Formula, System, Functional, Remark, Si 2p3/2 binding energy shift relative to Si bonded to 3 H and N in gas-phase SiH3(NSi2H6) [eV]
bare monoclinic-phase HfO2 (-111) substrate, "Si atom (bonded to 3 H and N; one of 2 alike) of intact adsorbed trisilylamine, coverage 0.76 × 10¹⁴ cm⁻²", HSE06 ΔSCF on r²SCAN+rVV10 geometries, "not checked against measurements; at best metastable, as a reacted form is lower", -0.63